ScB$_5$N$_6$ in P$\bar{6}$2m | DFT-LDA (remark: doubtful: it includes the strain energy of another functional's geometry) | ΔH$_f$: -1.3 eV atom⁻¹